First-principles data

## freestanding (101)-oriented tetragonal HfO2 (P42/nmc) thin film with a thickness of 2 cation layers, hkl relative to a 3.6 Å × 3.6 Å × 5.2 Å cell, unpassivated
r²SCAN+rVV10 results
remark: this method missed its lab check
interlayer relaxation between cation layers 1 and 2 relative to the bulk (numbered from the surface, averaged over both faces): -4.0 %

## free-standing (101) slab of polar orthorhombic (Pca21) Hf0.5Zr0.5O2 with 8 cation layers, polar axis c, Hf and Zr in alternate planes, at -3% biaxial strain, bare, faces named by its polarization as cut
r²SCAN+rVV10 results
remark: this method missed its lab check; the film left that phase as it relaxed, and what it became depends on the search
interlayer relaxation between cation layers 1 and 2 relative to the bulk (numbered from the positive polar surface): -7.4 %
interlayer relaxation between cation layers 2 and 3 relative to the bulk (numbered from the positive polar surface): 7.8 %
interlayer relaxation between cation layers 3 and 4 relative to the bulk (numbered from the positive polar surface): 8.0 %
interlayer relaxation between cation layers 4 and 5 relative to the bulk (numbered from the positive polar surface): 5.1 %
interlayer relaxation between cation layers 5 and 6 relative to the bulk (numbered from the positive polar surface): 9.0 %
interlayer relaxation between cation layers 6 and 7 relative to the bulk (numbered from the positive polar surface): 7.3 %

## vacuum-separated ZrO2 (011) slab containing 8 cation layers and constructed from the monoclinic structure (space group P21/c), with 3 adsorbed HF per face in a 38 Å² surface unit cell
r²SCAN+rVV10 results
remark: not checked against measurements
interlayer relaxation between cation layers 1 and 2 relative to the bulk (numbered from the surface, averaged over both faces): 4.3 %
interlayer relaxation between cation layers 2 and 3 relative to the bulk (numbered from the surface, averaged over both faces): -1.8 %
interlayer relaxation between cation layers 3 and 4 relative to the bulk (numbered from the surface, averaged over both faces): 3.0 %
interlayer relaxation between cation layers 4 and 5 relative to the bulk (numbered from the surface, averaged over both faces): -1.0 %